Computed values

* tetragonal CoGa$_2$Se$_4$ in I-42m, no. 121, biaxially strained by -1.5% in the (001) plane: PBEsol+DMFT maximum long-time d-shell magnetic moment in the paramagnetic phase 2.832 μ_B, maximum instantaneous local moment of a d shell 2.872 μ_B
* tetragonal Sb$_2$CrO$_2$S$_3$ in I4/mmm, no. 139: PBEsol+DMFT maximum long-time d-shell magnetic moment in the paramagnetic phase 3.445 μ_B, maximum instantaneous local moment of a d shell 3.649 μ_B
* VCoGe in F-43m: PBEsol+DMFT maximum long-time d-shell magnetic moment in the paramagnetic phase 0.035 μ_B, maximum instantaneous local moment of a d shell 1.848 μ_B
* 3R-MoSSe: PBEsol+DMFT maximum long-time d-shell magnetic moment in the paramagnetic phase 0.000 μ_B, maximum instantaneous local moment of a d shell 1.741 μ_B
* Hf2ZrRh in P4/mmm: PBEsol+DMFT maximum long-time d-shell magnetic moment in the paramagnetic phase 0.058 μ_B, maximum instantaneous local moment of a d shell 1.231 μ_B, QP mass enhancement 1.025
* CoCu in Pm-3m: PBEsol+DMFT maximum long-time d-shell magnetic moment in the paramagnetic phase 1.229 μ_B, maximum instantaneous local moment of a d shell 1.703 μ_B, QP mass enhancement 3.441
* monoclinic KLaTi$_2$O$_6$ in C2/m, no. 12, under uniaxial strain of +2% in the [010] direction: PBEsol+DMFT maximum long-time d-shell magnetic moment in the paramagnetic phase 0.030 μ_B, maximum instantaneous local moment of a d shell 1.201 μ_B
* tetragonal FeCu$_4$S$_4$ in I-42m, no. 121: PBEsol+DMFT maximum long-time d-shell magnetic moment in the paramagnetic phase 2.821 μ_B, maximum instantaneous local moment of a d shell 3.021 μ_B
* monoclinic TaNb$_2$Se$_6$H$_3$ in Cm, no. 8: PBEsol+DMFT maximum long-time d-shell magnetic moment in the paramagnetic phase 0.001 μ_B, maximum instantaneous local moment of a d shell 1.664 μ_B
* Sr2CuO3 in Immm, +2% biaxial strain in the (010) plane: PBEsol+DMFT maximum long-time d-shell magnetic moment in the paramagnetic phase 0.172 μ_B, maximum instantaneous local moment of a d shell 0.769 μ_B, QP mass enhancement 1.749
* Au3Ni in P63/mmc: PBEsol+DMFT maximum long-time d-shell magnetic moment in the paramagnetic phase 0.565 μ_B, maximum instantaneous local moment of a d shell 1.016 μ_B, QP mass enhancement 2.736
* orthorhombic TiSi$_3$C$_4$ in Amm2, no. 38, under uniaxial strain of +1.5% in the [010] direction: PBEsol+DMFT maximum long-time d-shell magnetic moment in the paramagnetic phase 0.024 μ_B, maximum instantaneous local moment of a d shell 1.435 μ_B